Computed values

3C-SiC (F-43m), Au on Si's site, net spin 3 μB at charge 0 and 2 μB at charge -1 | HISS (remark: the spin is unsure; such values missed their lab check) | luminescence band width at 0 K for capture of an electron by the defect with charge 0 0.31 eV | luminescence band width at 0 K for capture of a hole by the defect with charge -1 0.31 eV